Calculated properties

| compound | system | functional | remark | result |
|---|---|---|---|---|
| a free-standing (001) film of 8 cation layers cut from tetragonal (P42/nmc) Hf0.5Zr0.5O2 | indexed on a 3.6 × 3.6 × 5.2 Å cell, Hf and Zr in alternate planes, with 2 × (O replaced by 2 F) on each face per 26 Å² cell | r2SCAN+rVV10 | not checked against measurements; it may have no barrier to the lower form; only metastable | deviation of the cation interplanar spacing d_1,2 from its bulk value (planes indexed from the higher-vacuum-level surface) 7.6 %; deviation of the cation interplanar spacing d_2,3 from its bulk value (planes indexed from the higher-vacuum-level surface) -0.9 %; deviation of the cation interplanar spacing d_3,4 from its bulk value (planes indexed from the higher-vacuum-level surface) -0.5 %; deviation of the cation interplanar spacing d_4,5 from its bulk value (planes indexed from the higher-vacuum-level surface) -0.4 %; deviation of the cation interplanar spacing d_5,6 from its bulk value (planes indexed from the higher-vacuum-level surface) -0.6 %; deviation of the cation interplanar spacing d_6,7 from its bulk value (planes indexed from the higher-vacuum-level surface) -1.1 % |
| Pca2_1 HfO2 (010) slab in vacuum (6 cation layers) | polar along c, each face carrying 2 NH3 per 26 Å² surface cell | r2SCAN+rVV10 | not checked against measurements | expansion (+) or contraction (−) of the 1–2 cation layer spacing relative to bulk (numbering starts at the outermost layer, both faces averaged) -2.6 %; expansion (+) or contraction (−) of the 3–4 cation layer spacing relative to bulk (numbering starts at the outermost layer, both faces averaged) -0.6 % |